| Formula | Symmetry | System | Theory | Remark | Result |
|---|---|---|---|---|---|
| Sc4RhPd2Ga | R-3m | - | DFT-r2SCAN | - | a-axis lattice constant 4.650 angstrom; c-axis lattice parameter 22.83 angstrom; density 6.587 g/cc; mean NN distance 2.803 angstrom; smallest interatomic separation 2.761 angstrom |
| Ni4AuIn | F-43m | neutral Ni vacancy, 24-atom cell | DFT-r2SCAN | - | electronic DOS in a window of about ±0.4 eV centered on the Fermi energy 0.857 states/eV per atom; maximum local spin moment 0.587 Bohr magnetons |
| rhombohedral RhMn₃Te₈ | R3̄m | nanosheet, 2L | DFT-r2SCAN | - | calculated band-gap energy 0.00 eV |
| orthorhombic RbPS₃ | Immm | (110)-oriented surface, thickness t = 5.4 Å | DFT (LDA) | - | valence band maximum below the vacuum level 5.26 eV |
| rhombohedral Hg₂SeTe | R3m | Seᵢ (q = 0) center, 32-atom supercell, referenced to the pure elements | DFT-PBEsol | - | energy of formation 1.04 eV |
| α-Rb2Te | Pnma | (110) surface, 9.4 Å film | r2SCAN+SOC | doubtful: it includes the strain energy of another functional's geometry | specific surface energy 0.20 J/m^2 |
| triclinic PbCd₂Hg₂Se₅ | P1 | Va_Cd (q = 0) center (site 1 of 2), 30-atom supercell, referenced to the pure elements | DFT-r2SCAN | doubtful: it includes the strain energy of another functional's geometry | energy of formation 2.56 eV |
| TaAl7 | Fm-3m | - | DFT-r2SCAN | - | a-axis lattice constant 8.000 angstrom |
| ZrPtCuAl | F-43m | (110) surface, 8.9 Å film | EAM (force field) | - | specific surface energy 1.64 J/m^2 |
| KMnSb | P4/nmm | (100) surface, 6.8 Å film | DFT-r2SCAN | not the ground state | electronic DOS in a window of about ±0.2 eV centered on the Fermi energy 0.430 states/eV per atom; spin polarisation near the Fermi level 56.91 %; maximum local spin moment 3.634 Bohr magnetons |
| B2 TiRu | Pm-3m | Mo substituting for Ti, 1 in 16 | r2SCAN+D3(BJ) | - | electronic DOS in a window of about ±0.4 eV centered on the Fermi energy 0.347 states/eV per atom |
| Fe₃Ga | - | slab model of the (101̄0) surface, roughly 13 Å in thickness, outermost Fe sites occupied by Co | DFT-r2SCAN | - | electron work function 4.82 eV |
| rhombohedral Pd₂NiGe₄ | R3̄m | (101̄1)-oriented surface, thickness t = 9.9 Å | DFT-PBEsol | - | specific surface energy 0.93 J/m^2 |
| monoclinic Hf₂SnSe₆ | C2/m | nanosheet, 1L nanosheet | r2SCAN+D3(BJ) | - | calculated band-gap energy 0.76 eV |
| D024 ZrPd₃ | P6₃/mmc | - | rev-vdW-DF2 | - | calculated band-gap energy 0.00 eV |
| monoclinic Y₂Ga₂Se | C2/m | - | DFT-r2SCAN | - | a-axis lattice constant 7.117 angstrom; b 4.106 angstrom; c-axis lattice parameter 7.996 angstrom; density 5.897 g/cc; mean NN distance 2.750 angstrom; average distance from Se to its 6 nearest neighbors 2.952 angstrom |
| tetragonal Ta₂VW₃ | P4/mmm | Va_W (q = 0) center (14-fold site), supercell size: 24 atoms | DFT-r2SCAN | - | mean outward relaxation of the nearest neighbours around the defect -0.009 angstrom; maximum change in position of a host atom 0.040 angstrom |
| tetragonal Y₅AuTe₄ | I4/m | - | DFT-r2SCAN | - | average volume per atom 29.0 Å3/atom |
| BaPd2GaSb | P4/nmm | - | DFT-PBEsol | - | a-axis lattice constant 4.627 angstrom; c-axis lattice parameter 10.34 angstrom; density 8.124 g/cc; mean NN distance 2.790 angstrom; smallest interatomic separation 2.557 angstrom |
| tetragonal PdTeI | P4₂/mmc | (001)-oriented surface, thickness t = 5.6 Å | DFT-HSE06 | - | electronic DOS in a window of about ±0.2 eV centered on the Fermi energy 0.571 states/eV per atom |
| triclinic YMgZn₁₁ | P1 | closely spaced dopants | DFT-r2SCAN | - | minimum Mg–Mg separation 2.803 angstrom |
| trigonal Ga₆P₃AsSb₂ | P3m1 | Va_Ga (q = 0) center (site 1 of 6), 36-atom supercell, referenced to the pure elements | mBEEF | doubtful: it includes the strain energy of another functional's geometry | energy of formation 2.65 eV |
| Ba2YZrO6 | C2/m | - | DFT-r2SCAN | - | a-axis lattice constant 10.52 angstrom; b 6.069 angstrom; c-axis lattice parameter 6.109 angstrom |
| trigonal ScAlN₂ | P3m1 | Sn_Al center (site 1 of 2), 1 out of 8 | DFT-r2SCAN | - | substitution energy E_sub 4.76 eV |
| trigonal Ta₁₀Ga₆C | P3̄1m | Oᵢ (q = 0) center, 34-atom supercell, referenced to the pure elements | DFT-HSE06 | doubtful: it includes the strain energy of another functional's geometry | energy of formation -2.93 eV |
| orthorhombic Sr₂Pt₃Zn₄In | C222 | Al_Zn center (site 1 of 3), 1 out of 12 | DFT-HSE06 | - | electronic DOS in a window of about ±0.4 eV centered on the Fermi energy 0.342 states/eV per atom |
| Sc5Se4 | I4/m | neutral Se vacancy, 27-atom cell, Sc-rich | r2SCAN+SOC | - | energy of formation 1.35 eV |
| orthorhombic IrAgPtNiAl₄ | Amm2 | - | PET-OMat-S (machine-learned potential) | - | aggregate shear-wave velocity VS 1.958 km s⁻¹; θD^el 271.4 K |
| monoclinic LaY₂Ga₃N₆ | C2 | - | DFT-PBEsol | doubtful | hole effective mass mh* harmonically averaged over directions 1.734 m_e |
| Hf5TiCo4Li6 | Amm2 | - | OFR2 | doubtful: it includes the strain energy of another functional's geometry | formation energy from the elements -0.02 eV/atom |
| WO2Cl2 | - | sheet | DFT-r2SCAN | - | E_vac − E_CBM 5.79 eV |
| rhombohedral Sr₂NiGe | R3m | (112̄0)-oriented surface, thickness t = 4.2 Å | DFT-HSE06 | - | calculated band-gap energy 0.00 eV |